According to PBEsol, the (001) surface of Ti2Sn in Pnma (12.8 Å film) has a calculated band gap of 0.0 eV.

At the PBEsol level, LuScB2O6 in R-3 shows a static dielectric constant of 13.

At the r²SCAN+D4 level, Cu2Ga2Se3Te in C2 shows a formation energy of -0.5 eV per atom.

At the r2SCAN level, substitutional K on the Ba site (K_Ba) (9-fold site) in BaSi2-type BaGe2 (1 in 16) shows a substitution energy of 2.0 eV.

At the r²SCAN+D3(BJ) level, a neutral Si monovacancy (V_Si) in ZnSiO3 in Pnma (40-atom cell, from the pure elements) (remark: doubtful: the cells may differ in a second way, such as a distortion that only some of them made, so their differences needn't come from the stated change) shows a formation energy of 13.2 eV.

According to r²SCAN+D3(BJ), the (110) face of Sr2Cu in I4/mmm (8.0 Å film) has a density of states within about 0.2 eV of the Fermi level of 0.962 states/eV per atom.

At the HSE06 level, the (001) face of YMnGe in P4/nmm (14.3 Å film) shows a density of states within about 0.2 eV of the Fermi level of 0.251 states/eV per atom, a spin polarisation near the Fermi level of -44.11 % and a largest spin moment on one atom of 3.897 μB.

At the HSE06 level, substitutional P on the O site (P_O) (site 1 of 4) in Hf3SnO8 in P2 (1 in 16) shows a lattice constant a of 4.789 Å, a lattice constant b of 6.054 Å, a lattice constant c of 5.380 Å, a mean distance from the doped site to its 3 nearest neighbours of 2.287 Å and a change in volume per atom of 6.602 %.

According to r2SCAN, a neutral O interstitial (O_i) in Ta4Nb3VC8 in P2/m (32-atom cell, from the pure elements) has a formation energy of 2.1 eV.

At the PBEsol level, N substituting for O (site 5 of 5) in MgZrTiO5 in Cmc21 (5% N) shows a net spin moment of the cell of 1 μB and a largest spin moment on one atom of 0.596 μB.

At the r2SCAN level, a nanosheet of TaWS2Se2 shows a lattice constant a of 3.335 Å, a lattice constant b of 5.788 Å and a height between the outermost atoms of 3.220 Å.

According to r2SCAN, the (110) surface of TaPt in P4/nmm (11.8 Å film) has a mean distance to the nearest neighbour of 2.633 Å, a distance between the film's outermost nuclei of 9.491 Å and a shortest distance between two atoms of 2.595 Å.

At the r2SCAN level, a neutral Fe-on-Sr antisite in cubic perovskite SrFeO3 in Pm-3m (35-atom cell) shows a density of states within about 0.4 eV of the Fermi level of 0.228 states/eV per atom, a spin polarisation near the Fermi level of -15.19 %, a net spin moment of the cell of 32.8 μB and a largest spin moment on one atom of 3.865 μB.

According to r2SCAN, Ti3Ni2Pt2Bi4 in C2 has a hole mass (harmonic mean over directions) of 0.664 m_e and an energy of mixing from Ti3Pt4Bi4 and Ti3Ni4Bi4 in the I-42m structure of 10.12 meV/atom.

According to r2SCAN, a neutral Bi-on-Cu antisite (3-fold site) in Cu4BiP10 in R3m (30-atom cell, from the pure elements) has a formation energy of 2.2 eV.

At the r2SCAN level, Mg3HgSe4 in P-43m shows an electron effective mass of 0.17 electron masses.